Calculated properties

- ScTi2Ru3 (P4/mmm), (111) surface: PBEsol surface energy per unit area 2.80 J m⁻²
- V₂Mo₆MnFe(0001) surface (R3m, No. 160): r2SCAN surface energy per unit area 2.77 J m⁻²